## K₂TiNbO₆ in P4mm, neutral missing oxygen atom (site 4 of 4), calculated in a cell of 30 atoms
r2SCAN results
electronic DOS in a window of about ±0.4 eV centered on the Fermi energy: 0.025 states/eV per atom
spin polarization near the Fermi level: -56.44 %
total spin moment per cell: 1 Bohr magnetons
maximum site-projected spin moment: 0.451 Bohr magnetons

## Hf₄In₂BN in P3̄m1, selenium replacing boron, 1 in every 4 substituted
HSE06 results
electronic DOS in a window of about ±0.4 eV centered on the Fermi energy: 0.290 states/eV per atom

## gamma′-Ni₃Al, germanium replacing aluminum, 11.1% Ge-doped
SCAN+rVV10 results
electronic DOS in a window of about ±0.4 eV centered on the Fermi energy: 0.591 states/eV per atom
spin polarization near the Fermi level: -46.85 %
total spin moment per cell: 7.999 Bohr magnetons
maximum site-projected spin moment: 0.337 Bohr magnetons

## InTe in Fm-3m, Ge substituting for In, 1 in 16
r2SCAN results
electronic DOS in a window of about ±0.4 eV centered on the Fermi energy: 0.416 states/eV per atom